DFT results

Crystal  Space group  Functional  Remark  Result
Ta8B11  Imm2, no. 44  r2SCAN meta-GGA  metallic, and in good metals electrons carry most of the heat  B/G 1.32; longitudinal sound velocity 6.79 km/s; transverse acoustic velocity 4.16 km/s; average sound velocity 4.60 km/s; characteristic Debye temperature Θ 628 K; amorphous limit of the lattice thermal conductivity 1.8 W/m-K
KVO2(HPO4)  Pbca, no. 61  r2SCAN shifted to the HSE06 gap  -  E_onset (direct absorption, α = 1/μm) 3.91 eV; theoretical absorption onset relative to the band gap 0.08 eV; E_onset (direct absorption, α = 10/μm) 4.21 eV; direct contribution to the absorption coefficient at 589 nm 0.00 per μm; ideal solar cell efficiency for a 0.5 μm thick absorber with direct absorption only 0.1 %
Ca2Cu5Au5  Pmmm, no. 47  r2SCAN meta-GGA  -  ħω_p 5.85 eV; r.m.s. Fermi speed 8.37 ×10⁵ m/s; resistivity–mean free path product (ρλ) 12.7 ×10⁻¹⁶ Ω m²; lowest free-carrier plasma energy 4.80 eV; largest principal value of ω_p 7.42 eV; resistivity × MFP along the best axis 8.69 ×10⁻¹⁶ Ω m²
Cd2Si2AsP3  C2, no. 5  r2SCAN meta-GGA  -  B/G 1.96; longitudinal sound velocity 5.59 km/s; transverse acoustic velocity 3.08 km/s; average sound velocity 3.43 km/s; characteristic Debye temperature Θ 365 K; amorphous limit of the lattice thermal conductivity 0.84 W/m-K
Rb3TlNp2Se6  C2/m  r2SCAN+rVV10  -  m*_h,∥c 1.0 m_0; effective hole mass parallel to b 1.5 m_0; m_h* (⊥ bc plane) 31 m_0
CaMg2Ga4  C2/c, no. 15  r2SCAN meta-GGA  -  shear modulus G 30.0 GPa; Young's modulus 75.8 GPa; Poisson's ratio 0.26; volumetric mass density 4.20 g/cm3; bulk modulus 52.2 GPa; universal anisotropy index (5G_V/G_R + K_V/K_R − 6) 0.31
Ni4Rh3B4  Immm, no. 71  r2SCAN meta-GGA  metallic, and in good metals electrons carry most of the heat  B/G 4.16; longitudinal sound velocity 6.34 km/s; transverse acoustic velocity 2.70 km/s; average sound velocity 3.05 km/s; characteristic Debye temperature Θ 428 K; amorphous limit of the lattice thermal conductivity 1.4 W/m-K
C7H8Br3N  P2_1/c, no. 14  r2SCAN+rVV10  -  principal EFG component V_zz at the N site 2.28 ×10²¹ V/m²; nitrogen electric field gradient (EFG) asymmetry parameter 0.42; magnitude of the N quadrupole coupling constant 1.13 MHz; frequency of the uppermost N NQR line 0.966 MHz